First-principles data

Formula & Case & Method & Remark & Mean initial-state ΔE$_{B}$(O 1s) relative to the same atoms with no defect [eV] \\
\hline
a-InGaO (In:Ga = 2:1) & 11 non-hydroxyl O atoms (those within 4 Å of the defect) at interstitial H (charge -1; as a hydroxyl; nearest metals In at 2.4 Å, Ga at 2.4 Å, In at 2.6 Å, In at 2.6 Å and In at 3.1 Å) & r2SCAN meta-GGA & not checked against measurements; a learned potential made the glass; metals trap two of the electrons, and in HSE06 such forms are almost never as stable as charge +1; includes a lasting rearrangement of the glass; without the cell's charged background, about 0.2 eV higher per unit of positive charge & 0.02 \\